At the r²SCAN+U+rVV10 level, Cs3Ag2MnCl8 [P-3m1] shows a plasma frequency of 0.77 eV, a rms Fermi velocity of 2.13 ×10⁵ m/s, a resistivity times mean free path of 187 ×10⁻¹⁶ Ω m², a lowest plasma frequency of 0.09 eV, a highest plasma frequency of 0.94 eV and a resistivity times mean free path along best axis of 125 ×10⁻¹⁶ Ω m².
According to r²SCAN, Dy₄Ir₇Ge₆ (dysprosium iridium germanide) [Im3̄m] has a plasma frequency of 2.52 eV, a rms Fermi velocity of 3.73 ×10⁵ m/s and a resistivity times mean free path of 31.4 ×10⁻¹⁶ Ω m².
At the r²SCAN level, Fe₈Al₄C (iron aluminum carbide) [Pmm2] shows a plasma frequency of 2.47 eV, a rms Fermi velocity of 2.38 ×10⁵ m/s, a resistivity times mean free path of 21.8 ×10⁻¹⁶ Ω m², a lowest plasma frequency of 0.98 eV, a highest plasma frequency of 2.96 eV and a resistivity times mean free path along best axis of 15.0 ×10⁻¹⁶ Ω m².
According to r²SCAN, intermetallic TiV₆Mo₃ [P2₁/m] has a plasma frequency of 3.51 eV, a rms Fermi velocity of 2.57 ×10⁵ m/s, a resistivity times mean free path of 11.7 ×10⁻¹⁶ Ω m², a lowest plasma frequency of 3.16 eV, a highest plasma frequency of 3.75 eV and a resistivity times mean free path along best axis of 10.9 ×10⁻¹⁶ Ω m².